Simulation summary

* Ca2P2Se6 (P21/c): PBEsol, at the ground state's structure estimated depth of the Ce³⁺ 5d level below the conduction band edge 0.58 eV